DFT results

Q: What does HSE06-D3(BJ)//r2SCAN+rVV10 give for the reaction O-In(acac)2* + H2O → O-In(OH)(acac)* + Hacac (co-reactant's ligand exchange; following O-H* + In(acac)3 → O-In(acac)2* + Hacac; the grafted In is bonded to two O of the surface) on non-crystalline InGaZnO4 with 6.9 surface OH per nm² (1.16 nm² cell) (remark: not checked against measurements; one patch of a glass that a learned potential made)?
A: The adsorption energy before reaction, E(adsorbed) − E(separated) is -0.94 eV, the overall reaction energy, from separated reactants to separated products is 1.25 eV, the reaction energy from separated reactants to separated products, best site found is 0.92 eV, the ΔE_rxn from the separated reactants to the adsorbed products, prior to desorption is 0.06 eV and the desorption energy of the gas-phase product is 1.19 eV.

Task: estimate the r2SCAN (VASP) result for Sn on P's site at the intrinsic stacking fault on (111) in AlP in F-43m (charge -1, relative to its site in the bulk on the polar fault's lower-energy side) (remark: not checked against measurements; uncertain by about 0.005 eV from the potential step across the fault).
Answer: E_site (hexagonal stacking, 0.4 Å from the fault midplane toward the anion face) -0.016 eV, segregation energy in a hexagonally stacked layer 2.8 Å from the fault centre towards the cation face 0.031 eV, site energy at 3.6 Å from the fault center toward the anion face (cubic stacking) -0.017 eV, site energy at 5.9 Å from the fault center toward the cation face (cubic stacking) 0.067 eV and site energy at 9.9 Å from the fault center toward the anion face (cubic stacking) 0.000 eV

Q: What does RPBE on r2SCAN geometries give for the GSFE-curve midpoint (u/b = 0.5, b = 1/6[11-2]) on (111) in random fcc Cu0.917Pd0.083 (without segregation) (remark: not checked against measurements)?
A: The generalised stacking fault energy is 151 mJ/m².

Q: What does r2SCAN+rVV10 give for bis(cyclopentadienyl)dihydridomolybdenum adsorbed on non-crystalline SiO2 with 4.1 surface OH groups per square nanometer (1.45 nm² cell) (remark: not checked against measurements; one patch of a glass that a learned potential made; the slab has a lower form)?
A: The adsorption energy of the intact molecule, negative when bound is -1.25 eV.

Q: What does r2SCAN on r2SCAN+rVV10 geometries give for the reaction B-O + NH3 → B-NH2 + H-O of one molecule with one B-O bond in BPSG with an atomic ratio B:P:Si = 3:2:14 (modeled as Si28B6P4O75) (at one 1.35 Å bond picked as typical, with the attacked B bonded to 3 O, and the leaving O to 1 B and 1 Si at an angle of 149° to the bond) (remark: barely checked against measurements; the glass is a bond-switching model; other bonds change too; probably about 0.2 eV too low, to judge by coupled cluster on molecules; includes the molecule's move from another atom, where it may react more easily)?
A: The ΔE‡ relative to the molecule's lowest minimum beside the bond is 1.76 eV.

Task: estimate the r2SCAN+rVV10 result for the reaction 1/2 H2(g) → H(surface) on H-covered Cu(110) at a coverage of 11.2 H atoms/nm², starting from the clean surface (0.72 nm² cell) (remark: this method missed its lab check).
Answer: mean differential reaction energy over the range from zero to this coverage -0.31 eV and coverage-averaged reaction energy, 8.4 nm⁻² → this coverage -0.34 eV

Task: estimate the HSE06 on r2SCAN geometries result for an O atom (bonded to 3 In; 1.76 Å from the defect) at an O vacancy (charge +2; the missing O was bonded to 4 In; nearest metals In at 2.3 Å, In at 2.5 Å, In at 2.6 Å, In at 2.7 Å and Zn at 3.2 Å) in amorphous InZnO_x (In/Zn = 5/1) (remark: such values missed their lab check; a learned potential made the glass).
Answer: ¹⁷O NMR quadrupolar coupling parameter C_Q 6.11 MHz

Q: What does r2SCAN ΔSCF on r2SCAN+rVV10 geometries give for a surface Ru atom (bonded to 9 Ru, and to S of the adsorbate; 1.2 Å below the adsorbate-free surface's top heavy atom) beside intact adsorbed thiophene on O-precovered Ru(0001) (0.25 ML, hcp sites, 2×2) (coverage 0.99 per nm²) (remark: its lab check passed, but had no case like this; partly dissociated, with a bond stretched by over 18%; a bond of the surface opens)?
A: The Fermi-referenced Ru 3d5/2 XPS binding energy calibrated to a single measured peak is 279.86 eV, the ΔBE(Ru 3d5/2) vs. the substrate peak is -0.14 eV, the initial-state part of BE(Ru 3d5/2) − BE(substrate Ru 3d5/2) is -0.19 eV and the relaxation contribution to the Ru 3d5/2 chemical shift with respect to the substrate peak is 0.05 eV.

Q: What does optB88-vdW//rev-vdW-DF2 give for the reaction CH2CHCHCH* → CHCHCHCH* + H* on N/Ti-terminated TiN(100) (remark: the same calculation in rev-vdW-DF2 missed its lab check)?
A: The activation energy from the adsorbed reactant is 1.47 eV.

Q: What does optB88-vdW//r2SCAN+rVV10 give for the reaction [C4H9S]* + Hf(OtBu)4 → OtBu* + [C4H9S]Hf(OtBu)3 (Hf(OtBu)4 = tetrakis(tert-butoxo)hafnium) at a full inhibitor layer of butanethiol (bound by BuSH + OH* → C4H9S* + H2O; 3.3 per nm²) on amorphous HfO2 with 6.7 OH per nm² (1.19 nm² cell) (remark: not checked against measurements; crowded by its periodic images; from a constrained structure, not a true saddle; one patch of a glass that a learned potential made)?
A: The barrier height measured from the adsorbed state is 1.98 eV.

Task: estimate the HSE06 ΔSCF on r2SCAN+rVV10 geometries result for a Si atom (in C3H9OSi; bonded to O and 3 C) of reacted SiMe3(OMe) (split into C3H9OSi (on Si) and CH3 (on Si)) on bare Si(100), with buckled dimers (p(2×2)) (coverage 0.85 per nm²) (remark: its lab check passed, but had no case like this; other products may be lower).
Answer: Si 2p3/2 BE (vs. E_vac of the adsorbate-free surface, one-point calibration to experiment) 105.96 eV and ΔBE(Si 2p3/2) vs. the substrate peak 1.67 eV

Task: estimate the transition-state theory on CCSD(T)//ωB97M-V result for the gas-phase reaction Ca(OiPr)2 → CaH(OiPr) + Me2CO (remark: not checked against measurements; the saddle lies below the separated products).
Answer: log10 k∞ (s⁻¹) at 200 °C -4.7, log10 k∞ (s⁻¹) at 300 °C -0.5 and log10 k∞ (s⁻¹) at 400 °C 2.5